According to LAK ΔSCF on r2SCAN geometries, a Si atom (bonded to 2 O at 1.63 to 1.70 Å and 2 N at 1.64 to 1.76 Å; bonded to the added N; 2.1 Å into the amorphous SiO2 from the electrode's outer plane) at N on O's site (1.9 Å into the amorphous SiO2 from the electrode's outer plane) in a stack of amorphous SiO2 layer between (001)-oriented TiN electrodes with an additional 1.7 oxygen atoms per square nanometre (remark: atoms' shifts narrowly missed their lab check; one small model of the interface; the oxide's binding energies are probably too high) has a Si 2p XPS peak position in binding energy (EF = 0, calibrated to one measured peak) of 102.35 eV.